{"compound": "Al3 Ru2", "space_group": "I4/mmm, no. 139", "system": "randomly distributed Ru_Al substitutional defects, 20% Al-site defects, equivalent to 12.0 in every 100 lattice sites, spins initialized ferromagnetically", "method": "PBEsol", "remark": "a cell changed shape, which a film might not allow", "average local moment magnitude [μB]": 0.03, "highest absolute value of the atom-resolved magnetic moments mi [μB]": 1.26}